Q: What does optB88-vdW on rev-vdW-DF2 geometries give for an ordered monolayer of the carboxylic acid C12H24O2 (R-COOH → RCOO* + ½ H2, R = undecyl) on bare Ni(111) (3.85 molecules per nm², 1 per cell) (remark: not checked against measurements; uncertain by about 0.2 μB)?
A: The change in the ferromagnetic slab's spin moment on coating is 0.1 μB per molecule.